Relaxed structures from a DFT study of these cases:
- an N dangling bond (backed by three Ga) with added F near the interface of Si3N4 on the polar faces of Al0.25Ga0.75N
- an N dangling bond (backed by three Ga) near the interface of Si3N4 on the polar faces of Al0.25Ga0.75N

They can include metastable forms and reference structures, such as a clean host or a free molecule. Learned potentials proposed many of the starting structures, and made any amorphous part.

A periodic cell (Al20FGa55H20N146Si50), relaxed in HSE06:
292
Lattice="11.4786 0 0 -0.4415 11.4701 0 -0.3003 -0.2072 23.7841" pbc="T T T"
H 7.269 10.262 0
N 10.191 1.202 0.459
N 0.051 6.62 0.528
N 9.17 4.414 0.682
N 6.985 1.978 0.81
N 3.825 2.707 0.831
N 0.751 3.52 0.832
N 6.083 5.013 0.78
N 2.114 8.892 0.838
N 10.549 9.675 0.794
N 4.303 11.069 0.764
N 5.229 8.035 0.927
N 1.627 0.408 0.952
N 3.097 5.798 0.975
N 8.234 7.316 0.978
N 7.46 10.4 0.984
Ga 8.744 2.484 1.231
Ga 10.143 7.845 1.25
Al 0.398 1.674 1.345
Al 9.238 10.961 1.294
Ga 6.534 0.266 1.41
Ga 3.355 0.883 1.426
Ga 5.671 3.177 1.402
Ga 10.95 4.863 1.394
Ga 1.787 7.045 1.378
Al 0.824 10.18 1.405
Ga 2.574 4.085 1.459
Ga 7.808 5.476 1.522
Al 4.76 6.258 1.466
Ga 3.884 9.328 1.491
Ga 6.938 8.652 1.582
N 8.784 2.505 3.248
N 10.06 7.82 3.23
N 9.211 10.928 3.218
N 0.348 1.747 3.264
N 10.953 4.833 3.307
N 0.841 10.06 3.315
N 6.518 0.193 3.363
N 3.482 0.942 3.376
N 5.647 3.309 3.362
N 2.566 4.043 3.406
N 7.811 5.514 3.421
N 4.817 6.318 3.386
N 1.716 7.104 3.371
N 3.883 9.312 3.418
N 6.932 8.607 3.475
Ga 1.673 0.433 3.905
Ga 10.09 1.229 3.933
Ga 6.989 2.002 3.923
Al 3.026 5.819 3.92
Ga 10.523 9.629 3.903
Ga 3.89 2.74 3.99
Ga 0.795 3.509 3.964
Ga 9.204 4.26 3.971
Al 6.064 5.036 4.001
Ga -0.058 6.601 3.973
Ga 8.312 7.326 3.986
Al 5.195 8.068 4.026
Al 2.123 8.846 3.993
Ga 7.444 10.434 3.976
Ga 4.335 11.134 4.031
N 2.986 5.833 5.848
N 1.682 0.449 5.882
N 10.088 1.215 5.887
N 6.979 1.948 5.898
N 3.883 2.738 5.931
N 0.765 3.534 5.918
N 9.245 4.285 5.913
N 6.09 5.03 5.878
N -0.048 6.552 5.927
N 8.324 7.349 5.916
N 5.179 8.119 5.901
N 2.152 8.844 5.894
N 10.521 9.635 5.86
N 7.413 10.447 5.923
N 4.359 11.12 5.982
Al 6.538 0.204 6.533
Ga 8.753 2.482 6.516
Ga 5.657 3.243 6.539
Ga 2.559 4.041 6.522
Al 10.976 4.793 6.524
Ga 7.863 5.544 6.502
Ga 4.758 6.311 6.524
Al 1.708 7.085 6.484
Ga 10.102 7.864 6.533
Ga 6.964 8.636 6.507
Al 3.882 9.357 6.524
Ga 0.816 10.135 6.538
Ga 9.204 10.905 6.539
Ga 3.44 0.952 6.561
Ga 0.376 1.727 6.552
N 6.53 0.208 8.436
N 10.986 4.784 8.418
N 7.82 5.545 8.435
N 1.717 7.087 8.375
N 6.939 8.618 8.449
N 3.914 9.322 8.413
N 3.415 0.991 8.523
N 0.41 1.692 8.523
N 8.751 2.492 8.456
N 5.624 3.273 8.494
N 2.604 4 8.481
N 4.818 6.308 8.479
N 10.098 7.903 8.472
N 0.836 10.182 8.511
N 9.206 10.905 8.49
Ga 9.194 4.302 9.029
Ga -0.046 6.596 9.026
Ga 8.307 7.351 9.017
Al 5.215 8.083 9.03
Ga 10.082 1.226 9.108
Ga 6.975 1.99 9.095
Al 3.89 2.749 9.104
Ga 0.837 3.507 9.13
Al 6.099 5.024 9.053
Ga 3.012 5.808 9.091
Ga 2.145 8.849 9.106
Ga 7.421 10.401 9.085
Ga 4.303 11.126 9.066
Al 1.709 0.444 9.163
Ga 10.552 9.685 9.19
N 6.123 4.994 10.946
N -0.022 6.636 10.948
N 8.338 7.375 10.924
N 5.208 8.08 10.916
N 3.897 2.758 11.002
N 9.192 4.308 10.951
N 2.959 5.837 11.037
N 7.427 10.406 11.048
N 4.262 11.041 11.005
N 1.68 0.444 11.084
N 10.064 1.289 11.05
N 7.035 1.976 11.063
N 0.816 3.491 11.126
N 2.172 8.801 11.074
N 10.552 9.748 11.208
Ga 10.965 4.86 11.527
Ga 6.461 0.163 11.594
Al 0.35 1.702 11.645
Al 8.783 2.575 11.578
Ga 5.663 3.222 11.629
Ga 7.856 5.614 11.584
Ga 4.778 6.267 11.558
Ga 10.093 7.893 11.604
Ga 6.98 8.59 11.565
Al 3.921 9.259 11.6
Ga 3.468 0.959 11.705
Al 1.664 7.067 11.677
Ga 2.601 4.053 11.782
Ga 9.128 11.022 11.756
Ga 0.938 10.111 11.866
H 0.237 1.505 13.223
H 3.689 1.111 13.284
N 6.1 0.03 13.428
N 8.945 2.946 13.382
N 10.797 5.199 13.454
N 8.077 5.766 13.497
N 5.01 6.104 13.454
N 1.388 7.156 13.549
N 9.986 7.81 13.495
N 6.977 8.275 13.451
N 4.054 8.687 13.553
N 5.573 3.138 13.732
N 2.951 4.281 13.656
N 9.026 0.004 13.807
N 1.571 9.832 13.813
H 6.545 3.395 13.94
H -0.017 4.534 13.877
Si 9.154 4.565 13.931
H 4.259 9.62 13.943
Si 8.392 7.408 14.01
Si 5.487 7.614 14.043
Si -0.219 6.841 14.117
Si 4.551 4.654 14.215
H 0.456 2.654 14.309
Si 2.38 8.348 14.315
H 9.324 10.984 14.361
Si 5.623 1.359 14.461
Si 6.962 11.196 14.489
Si 8.851 1.728 14.567
N 0.56 3.396 15.011
Si 2.179 3.912 15.125
Si 0.904 10.61 15.11
N 7.273 1.393 15.152
N 1.538 0.812 15.375
N 10.68 10.664 15.53
N 9.207 4.32 15.598
N 3.377 2.753 15.706
N 8.464 7.856 15.716
N 4.669 0.486 15.769
N 10.11 1.846 15.763
N 5.69 7.662 15.753
N 6.592 10.185 15.787
N 4.705 4.847 15.945
N -0.387 6.795 15.868
Si 10.622 3.467 16.028
N 2.81 8.055 16.005
Si -0.084 0.82 16.133
Si 3.034 1.191 16.141
H 9.036 5.107 16.207
N 1.951 5.262 16.25
Si 7.037 8.595 16.293
Si 4.375 7.941 16.746
N 1.287 10.031 16.747
Si 4.539 3.358 16.84
Si 9.808 7.592 16.755
Si 5.274 10.878 16.775
H 6.424 2.074 16.926
Si 0.498 5.761 17.003
Si 3.443 5.407 17.055
Si -0.363 10.212 17.152
Si 2.513 9.173 17.444
N 4.245 9.588 17.372
N 11.072 4.228 17.467
N 5.697 2.379 17.578
N 2.602 1.367 17.786
H 6.809 6.099 17.773
N 10.302 8.928 17.791
N -0.131 0.333 17.855
N 6.845 0.138 18.023
N 9.408 6.444 17.953
N 4.057 6.716 17.951
N 7.091 8.782 18.007
N 3.503 4.019 18.059
H 2.039 0.634 18.188
N 0.622 6.756 18.433
H 8.742 2.168 18.537
Si 7.949 6.034 18.704
Si 7.375 10.381 18.717
Si 2.688 2.741 18.794
Si 10.072 3.912 18.909
Si 5.907 1.298 19.005
N 9.657 2.232 18.971
N 8.371 4.46 19.227
Si 10.59 6.525 19.225
N 2.118 8.859 19.181
Si 10.37 0.705 19.265
N 8.983 10.697 19.331
Si 10.113 9.315 19.498
Si 6.521 8.152 19.58
Si 4.289 6.296 19.67
N 4.989 -0.048 19.806
N 1.321 3.042 19.825
Si 1.62 7.278 19.783
N 10.957 4.991 19.932
N 3.833 2.305 19.973
N 5.436 4.92 20.03
N 2.58 5.874 20.124
N 4.911 7.943 20.116
N 6.41 2.498 20.224
N 7.529 6.917 20.155
N 9.939 7.782 20.167
N 6.645 9.788 20.161
Si 7.114 4.068 20.305
N 2.151 0.333 20.358
N -0.014 9.912 20.436
Si 1.73 10.076 20.421
Si 1.15 4.67 20.463
Si 4.905 3.38 20.614
Si 4.806 9.762 20.647
Si 3.782 0.744 20.652
Si 1.138 1.611 20.901
N 10.994 0.963 20.99
H -0.373 10.713 20.964
N 0.728 7.378 21.404
Si 8.744 7.457 21.354
H 0.172 8.231 21.35
N 3.16 9.899 21.512
Si 7.312 10.182 21.734
N 8.357 0.38 21.967
N 7.35 4.336 22.041
N 8.392 8.947 22.082
H 7.541 0.954 22.194
N 0.805 4.835 22.18
N 9.585 6.061 22.215
N 5.561 10.176 22.247
N 4.073 0.943 22.332
N 4.517 3.635 22.272
Si 9.81 1.297 22.353
N 1.671 2.3 22.395
N 10.116 3.069 22.386
H 5.371 6.111 22.391
Si -0.139 6.243 22.48
Si 8.961 4.446 22.688
Si 5.76 4.753 22.8
Si 4.069 10.832 22.796
Si 3.424 2.412 22.892
Si 0.378 3.361 22.89
F 7.399 6.949 23.426
H 1.885 8.667 23.602
H 10.171 9.474 23.554
H 4.977 7.868 23.693

A periodic cell (Al20FGa55H20N146Si50, charge -1, net moment 1 μB), relaxed in HSE06:
292
Lattice="11.4786 0 0 -0.4415 11.4701 0 -0.3003 -0.2072 23.7841" pbc="T T T"
N 10.208 1.191 0.461
N 0.084 6.616 0.551
N 9.184 4.388 0.69
N 7.002 1.972 0.819
N 3.84 2.705 0.833
N 0.764 3.518 0.839
N 6.106 5.018 0.765
N 2.149 8.889 0.843
N 10.594 9.674 0.814
N 4.32 11.067 0.764
N 5.268 8.027 0.905
N 1.655 0.411 0.967
N 3.124 5.793 0.985
N 7.51 10.394 0.976
N 8.379 7.339 1.136
Ga 8.761 2.481 1.228
Al 0.416 1.671 1.342
Ga 10.21 7.851 1.311
Al 9.28 10.954 1.307
Ga 6.57 0.244 1.374
Ga 3.385 0.884 1.431
Ga 5.695 3.182 1.389
Ga 10.961 4.867 1.393
Ga 1.815 7.04 1.378
Al 0.86 10.18 1.408
Ga 2.589 4.082 1.458
Ga 7.843 5.529 1.454
Al 4.791 6.256 1.451
Ga 7.011 8.616 1.51
Ga 3.928 9.318 1.48
N 9.247 10.928 3.232
N 6.547 0.185 3.344
N 0.37 1.747 3.268
N 8.808 2.501 3.252
N 10.977 4.836 3.313
N 10.13 7.835 3.299
N 0.878 10.065 3.324
N 3.511 0.944 3.382
N 5.67 3.31 3.357
N 2.587 4.043 3.41
N 7.835 5.519 3.39
N 4.845 6.318 3.379
N 1.751 7.104 3.379
N 6.96 8.606 3.441
N 3.913 9.309 3.412
Ga 1.7 0.437 3.902
Ga 10.111 1.231 3.935
Ga 7.011 1.995 3.903
Al 3.058 5.819 3.912
Ga 10.563 9.64 3.925
Ga 3.916 2.743 3.985
Ga 0.814 3.51 3.961
Ga 9.218 4.268 3.953
Al 6.098 5.04 3.98
Ga -0.016 6.595 3.992
Ga 8.345 7.329 3.957
Al 5.233 8.069 4.006
Al 2.155 8.845 3.991
Ga 7.47 10.422 3.954
Ga 4.367 11.131 4.019
N 3.009 5.834 5.848
N 1.704 0.452 5.885
N 10.107 1.218 5.893
N 6.997 1.946 5.89
N 3.904 2.741 5.93
N 0.784 3.535 5.92
N 9.263 4.289 5.907
N 6.114 5.032 5.867
N -0.021 6.549 5.946
N 8.346 7.351 5.905
N 5.203 8.12 5.89
N 2.175 8.845 5.897
N 10.546 9.643 5.882
N 7.434 10.446 5.914
N 4.381 11.12 5.977
Al 6.559 0.204 6.523
Ga 8.769 2.487 6.507
Ga 5.678 3.245 6.528
Ga 2.578 4.043 6.518
Al 10.992 4.792 6.524
Ga 7.884 5.55 6.491
Ga 4.782 6.312 6.513
Al 1.732 7.086 6.487
Ga 10.121 7.865 6.528
Ga 6.988 8.635 6.496
Al 3.905 9.357 6.517
Ga 0.842 10.139 6.543
Ga 9.22 10.907 6.538
Ga 3.462 0.954 6.555
Ga 0.395 1.728 6.552
N 6.543 0.21 8.431
N 10.997 4.784 8.421
N 7.832 5.547 8.431
N 1.731 7.09 8.381
N 6.951 8.62 8.445
N 3.927 9.323 8.41
N 3.427 0.994 8.521
N 0.421 1.694 8.526
N 8.762 2.495 8.452
N 5.636 3.277 8.489
N 2.615 4.002 8.481
N 4.831 6.31 8.475
N 10.11 7.904 8.473
N 0.85 10.184 8.518
N 9.216 10.907 8.494
Ga 9.203 4.304 9.028
Al 6.111 5.027 9.049
Ga -0.035 6.597 9.027
Ga 8.318 7.353 9.015
Al 5.227 8.085 9.027
Ga 10.091 1.229 9.107
Ga 6.985 1.993 9.09
Al 3.901 2.752 9.1
Ga 0.847 3.51 9.131
Ga 3.025 5.809 9.09
Ga 2.158 8.852 9.111
Ga 7.431 10.402 9.083
Ga 4.315 11.128 9.06
Al 1.721 0.446 9.164
Ga 10.563 9.686 9.191
N 6.128 4.998 10.944
N 8.342 7.377 10.923
N 5.21 8.083 10.915
N 3.901 2.763 11.001
N 9.195 4.311 10.953
N 2.962 5.84 11.037
N -0.02 6.638 10.951
N 7.429 10.408 11.048
N 4.265 11.043 11
N 1.683 0.445 11.085
N 10.066 1.292 11.051
N 7.038 1.98 11.061
N 0.817 3.494 11.127
N 2.175 8.804 11.081
N 10.555 9.75 11.212
Ga 10.967 4.864 11.536
Ga 6.463 0.167 11.591
Al 0.353 1.703 11.646
Al 8.787 2.578 11.58
Ga 5.666 3.227 11.631
Ga 7.861 5.618 11.587
Ga 4.781 6.269 11.557
Ga 10.095 7.895 11.61
Ga 6.982 8.591 11.567
Al 3.924 9.262 11.603
Ga 3.471 0.962 11.701
Al 1.665 7.069 11.684
Ga 2.599 4.056 11.785
Ga 9.129 11.025 11.76
Ga 0.938 10.114 11.88
H 0.24 1.5 13.223
H 3.678 1.113 13.28
N 6.089 0.039 13.421
N 8.944 2.947 13.384
N 10.791 5.202 13.462
N 8.072 5.767 13.501
N 5 6.106 13.452
N 9.978 7.812 13.5
N 6.969 8.271 13.451
N 1.377 7.157 13.553
N 4.042 8.692 13.553
N 5.556 3.145 13.733
N 2.928 4.292 13.661
N 9.016 0.006 13.81
N 1.544 9.829 13.832
H -0.027 4.535 13.89
Si 9.149 4.566 13.938
H 6.524 3.405 13.951
Si 8.385 7.41 14.022
Si 5.475 7.616 14.044
H 4.248 9.621 13.95
Si -0.229 6.845 14.134
Si 4.528 4.661 14.218
H 0.445 2.643 14.324
Si 2.365 8.348 14.324
H 9.306 10.982 14.372
Si 5.606 1.362 14.461
Si 6.947 11.204 14.487
Si 8.841 1.732 14.573
N 0.541 3.394 15.014
N 7.259 1.4 15.146
Si 2.154 3.923 15.134
Si 0.865 10.588 15.141
N 1.505 0.792 15.392
N 9.196 4.315 15.603
N 10.644 10.642 15.571
N 3.346 2.752 15.7
N 8.451 7.861 15.725
N 4.646 0.488 15.759
N 10.096 1.839 15.771
N 5.672 7.665 15.75
N 6.566 10.188 15.773
N 4.67 4.85 15.944
N -0.406 6.807 15.883
Si 10.609 3.46 16.041
N 2.793 8.05 16.008
Si 3.005 1.19 16.139
Si -0.114 0.799 16.163
H 9.021 5.097 16.219
N 1.917 5.268 16.265
Si 7.019 8.602 16.289
Si 4.358 7.941 16.749
Si 4.507 3.359 16.837
Si 9.787 7.597 16.788
N 1.249 10.005 16.77
Si 5.251 10.879 16.773
H 6.399 2.081 16.926
Si 0.46 5.765 17.034
Si 3.413 5.411 17.065
Si -0.398 10.194 17.206
N 4.219 9.591 17.365
N 11.054 4.221 17.477
Si 2.49 9.164 17.461
N 5.664 2.381 17.569
H 6.817 6.066 17.708
N 2.582 1.366 17.785
N -0.145 0.331 17.88
N 10.259 8.918 17.851
N 6.813 0.147 18.012
N 9.399 6.43 17.962
N 4.042 6.717 17.953
N 7.05 8.803 17.991
N 3.474 4.016 18.057
H 2.022 0.631 18.19
N 0.572 6.754 18.468
H 8.691 2.172 18.625
Si 7.921 6.034 18.686
Si 7.345 10.391 18.713
Si 2.666 2.736 18.799
Si 10.045 3.912 18.919
Si 5.869 1.299 19.001
N 9.639 2.229 18.977
N 8.347 4.457 19.22
N 2.095 8.852 19.191
Si 10.344 0.698 19.284
Si 10.53 6.535 19.29
N 8.945 10.706 19.33
Si 6.49 8.16 19.563
Si 10.026 9.276 19.593
Si 4.272 6.303 19.682
N 4.958 -0.053 19.795
N 1.303 3.036 19.831
Si 1.587 7.273 19.795
N 10.932 4.978 19.948
N 3.817 2.293 19.968
N 5.41 4.912 20.032
N 2.561 5.874 20.121
N 7.477 6.917 20.092
N 4.878 7.959 20.109
N 6.39 2.493 20.211
N 6.616 9.797 20.154
Si 7.098 4.068 20.305
N 9.829 7.744 20.257
N 2.124 0.322 20.355
Si 1.694 10.064 20.432
Si 1.127 4.666 20.469
N -0.049 9.893 20.455
Si 4.888 3.37 20.613
Si 4.787 9.762 20.648
Si 3.756 0.73 20.652
Si 1.118 1.602 20.906
N 10.979 0.953 20.996
H -0.404 10.683 21.003
H 0.116 8.201 21.348
N 0.702 7.369 21.407
Si 8.541 7.425 21.526
N 3.135 9.898 21.517
Si 7.305 10.244 21.716
N 8.322 0.455 21.94
N 7.345 4.301 22.04
N 8.475 9.102 22.036
H 7.516 1.06 22.098
N 0.812 4.829 22.189
N 5.545 10.197 22.233
N 4.051 0.934 22.33
N 4.514 3.612 22.273
N 9.596 6.025 22.26
Si 9.8 1.303 22.353
N 1.663 2.288 22.399
N 10.124 3.06 22.394
H 5.251 6.071 22.39
Si -0.153 6.228 22.491
F 7.306 6.99 22.617
Si 8.965 4.435 22.695
Si 5.754 4.756 22.784
Si 4.059 10.829 22.792
Si 3.419 2.405 22.893
Si 0.378 3.356 22.895
H 1.909 8.663 23.606
H 10.182 9.456 23.574
H 5.014 7.848 23.669
H 7.161 10.016 23.762

A periodic cell (Al20FGa55H20N146Si50, charge -2), relaxed in HSE06:
292
Lattice="11.4786 0 0 -0.4415 11.4701 0 -0.3003 -0.2072 23.7841" pbc="T T T"
N 10.207 1.188 0.463
N 0.077 6.617 0.552
N 9.18 4.383 0.694
N 7.001 1.969 0.824
N 3.839 2.702 0.838
N 0.762 3.517 0.844
N 6.103 5.011 0.773
N 10.59 9.666 0.83
N 4.321 11.066 0.766
N 5.265 8.026 0.916
N 2.148 8.889 0.855
N 1.653 0.406 0.972
N 3.123 5.793 0.996
N 7.506 10.394 0.982
Ga 8.757 2.49 1.237
Al 0.414 1.668 1.346
N 8.374 7.332 1.295
Ga 10.142 7.838 1.34
Al 9.277 10.943 1.314
Ga 6.575 0.238 1.385
Ga 3.383 0.879 1.435
Ga 5.701 3.186 1.399
Ga 10.953 4.876 1.397
Ga 1.805 7.039 1.384
Al 0.851 10.173 1.42
Ga 2.588 4.083 1.463
Ga 7.856 5.578 1.459
Al 4.795 6.257 1.458
Ga 7.046 8.579 1.509
Ga 3.933 9.311 1.487
N 9.25 10.924 3.242
N 0.373 1.746 3.274
N 8.812 2.491 3.26
N 10.981 4.836 3.32
N 0.889 10.076 3.337
N 6.546 0.193 3.354
N 3.512 0.943 3.388
N 5.665 3.303 3.366
N 2.588 4.04 3.417
N 7.827 5.467 3.421
N 4.85 6.315 3.389
N 1.767 7.101 3.389
N 10.2 7.852 3.352
N 3.909 9.313 3.421
N 6.93 8.636 3.469
Ga 8.357 7.329 3.804
Ga 1.705 0.439 3.905
Ga 10.112 1.224 3.937
Ga 7.013 1.998 3.906
Al 3.067 5.818 3.913
Ga 10.577 9.64 3.941
Ga 3.916 2.741 3.988
Ga 0.812 3.512 3.961
Ga 9.217 4.264 3.959
Al 6.103 5.033 3.988
Ga 0 6.597 4.008
Al 5.235 8.074 4.012
Al 2.157 8.846 3.995
Ga 7.466 10.418 3.957
Ga 4.37 11.129 4.02
N 1.708 0.453 5.894
N 10.111 1.219 5.901
N 6.999 1.948 5.899
N 3.905 2.739 5.938
N 0.788 3.532 5.926
N 9.272 4.283 5.919
N 6.109 5.029 5.88
N 3.011 5.832 5.855
N 8.35 7.351 5.856
N 5.197 8.118 5.902
N 2.177 8.845 5.905
N 10.553 9.653 5.901
N 7.437 10.453 5.925
N -0.01 6.541 5.966
N 4.383 11.121 5.984
Al 6.562 0.203 6.524
Ga 8.772 2.489 6.508
Ga 5.681 3.246 6.529
Ga 2.58 4.042 6.516
Al 10.997 4.79 6.527
Ga 7.891 5.566 6.459
Ga 4.784 6.311 6.512
Al 1.735 7.085 6.491
Ga 10.109 7.859 6.497
Ga 7.003 8.623 6.462
Al 3.908 9.356 6.518
Ga 0.844 10.139 6.546
Ga 9.222 10.909 6.54
Ga 3.465 0.953 6.556
Ga 0.397 1.728 6.552
N 6.543 0.211 8.436
N 11 4.782 8.428
N 7.835 5.549 8.418
N 1.736 7.092 8.387
N 6.954 8.619 8.432
N 3.928 9.325 8.415
N 3.429 0.995 8.527
N 0.424 1.694 8.532
N 8.763 2.494 8.458
N 5.638 3.276 8.495
N 2.617 4.002 8.486
N 4.832 6.31 8.48
N 10.111 7.904 8.462
N 0.854 10.185 8.526
N 9.217 10.91 8.5
Ga 9.201 4.308 9.018
Al 6.117 5.029 9.039
Ga -0.035 6.6 9.015
Ga 8.319 7.353 8.999
Al 5.233 8.086 9.016
Ga 10.093 1.23 9.106
Ga 6.987 1.993 9.087
Al 3.903 2.753 9.099
Ga 0.849 3.51 9.129
Ga 3.028 5.81 9.088
Ga 2.16 8.853 9.11
Ga 7.432 10.397 9.072
Ga 4.317 11.129 9.058
Al 1.722 0.447 9.165
Ga 10.564 9.682 9.18
N 9.196 4.313 10.948
N 6.131 5 10.94
N -0.018 6.641 10.945
N 8.343 7.379 10.915
N 5.212 8.085 10.91
N 3.902 2.764 11.002
N 2.963 5.841 11.037
N 7.429 10.408 11.044
N 4.265 11.045 11.001
N 1.686 0.447 11.09
N 10.068 1.293 11.053
N 7.04 1.981 11.062
N 0.818 3.495 11.13
N 2.176 8.806 11.083
N 10.557 9.751 11.209
Ga 10.967 4.867 11.527
Ga 4.784 6.271 11.549
Ga 6.465 0.168 11.586
Al 0.354 1.705 11.645
Al 8.788 2.58 11.576
Ga 5.669 3.231 11.625
Ga 7.864 5.62 11.58
Ga 10.095 7.896 11.602
Ga 6.984 8.591 11.559
Al 3.926 9.263 11.598
Ga 3.474 0.963 11.701
Al 1.666 7.071 11.678
Ga 2.6 4.058 11.782
Ga 9.13 11.024 11.75
Ga 0.937 10.115 11.877
H 0.241 1.501 13.222
H 3.687 1.119 13.281
N 6.087 0.042 13.416
N 8.945 2.95 13.381
N 5 6.108 13.447
N 6.969 8.271 13.446
N 10.791 5.205 13.456
N 8.073 5.769 13.496
N 1.378 7.158 13.548
N 9.978 7.814 13.493
N 4.041 8.694 13.55
N 5.555 3.149 13.731
N 2.928 4.295 13.658
N 9.014 0.009 13.807
N 1.54 9.829 13.835
H -0.027 4.537 13.883
Si 9.151 4.569 13.933
H 4.248 9.623 13.947
H 6.522 3.407 13.95
Si 8.386 7.413 14.017
Si 5.474 7.618 14.038
Si -0.228 6.848 14.129
Si 4.527 4.664 14.213
H 0.446 2.642 14.316
Si 2.364 8.349 14.321
H 9.302 10.984 14.37
Si 5.6 1.365 14.455
Si 6.944 11.21 14.482
Si 8.84 1.734 14.569
N 0.54 3.394 15.006
N 7.256 1.405 15.139
Si 2.153 3.924 15.13
Si 0.86 10.584 15.145
N 1.502 0.789 15.393
N 9.199 4.318 15.597
N 10.64 10.64 15.576
N 3.342 2.752 15.695
N 5.67 7.669 15.744
N 8.453 7.867 15.719
N 4.643 0.489 15.755
N 10.097 1.838 15.764
N 6.561 10.193 15.766
N 4.666 4.851 15.94
N -0.403 6.812 15.876
Si 10.609 3.459 16.034
N 2.791 8.049 16.004
Si 3.002 1.19 16.137
Si -0.117 0.798 16.165
H 9.032 5.101 16.215
N 1.916 5.27 16.258
Si 7.018 8.609 16.281
Si 4.357 7.943 16.745
Si 4.502 3.361 16.832
Si 9.79 7.604 16.784
N 1.244 10.001 16.773
Si 5.248 10.882 16.771
H 6.401 2.089 16.928
Si 0.459 5.766 17.03
Si 3.41 5.413 17.063
Si -0.403 10.195 17.215
N 4.214 9.593 17.36
N 11.059 4.216 17.47
Si 2.486 9.161 17.464
N 5.659 2.385 17.563
H 6.838 6.04 17.652
N 2.581 1.366 17.782
N -0.143 0.335 17.882
N 9.409 6.419 17.942
N 4.041 6.718 17.949
N 10.25 8.921 17.856
N 6.801 0.153 18.008
N 7.041 8.815 17.978
N 3.469 4.015 18.051
H 2.022 0.632 18.189
N 0.575 6.755 18.46
Si 7.923 6.024 18.651
Si 7.337 10.399 18.708
H 8.647 2.185 18.795
Si 2.669 2.734 18.801
Si 10.045 3.909 18.911
Si 5.854 1.307 19.002
N 9.642 2.23 18.971
N 8.348 4.455 19.211
N 2.091 8.85 19.192
Si 10.343 0.698 19.287
Si 10.531 6.528 19.28
N 8.937 10.714 19.319
Si 6.487 8.161 19.548
Si 10.008 9.274 19.611
Si 4.272 6.304 19.683
N 4.956 -0.055 19.793
N 1.312 3.033 19.837
Si 1.582 7.271 19.799
N 10.937 4.973 19.935
N 3.836 2.283 19.953
N 5.405 4.912 20.026
N 7.48 6.914 20.038
N 2.56 5.875 20.119
N 4.877 7.961 20.102
N 6.612 9.797 20.146
N 6.397 2.501 20.204
N 9.83 7.729 20.245
Si 7.097 4.084 20.307
N 2.122 0.322 20.355
Si 1.691 10.062 20.435
Si 1.124 4.664 20.474
N -0.054 9.892 20.456
Si 4.892 3.369 20.616
Si 4.79 9.762 20.648
Si 3.755 0.724 20.655
Si 1.116 1.6 20.913
N 10.979 0.947 21
H -0.407 10.679 21.01
H 0.11 8.196 21.347
N 0.697 7.364 21.406
Si 8.533 7.418 21.509
N 3.136 9.9 21.515
Si 7.313 10.243 21.709
N 8.323 0.456 21.937
N 7.339 4.304 22.042
N 8.505 9.111 21.981
H 7.516 1.047 22.141
N 0.806 4.828 22.189
N 9.589 6.018 22.247
N 5.549 10.198 22.228
N 4.05 0.932 22.331
N 4.511 3.607 22.271
Si 9.8 1.301 22.367
N 1.662 2.287 22.402
N 10.122 3.057 22.394
H 5.234 6.06 22.396
Si -0.164 6.227 22.504
F 7.257 7.017 22.503
Si 8.959 4.438 22.707
Si 5.75 4.753 22.801
Si 4.063 10.828 22.799
Si 3.418 2.402 22.901
Si 0.373 3.356 22.901
H 1.905 8.663 23.619
H 10.184 9.442 23.591
H 5.015 7.842 23.68
H 7.14 10.019 23.769
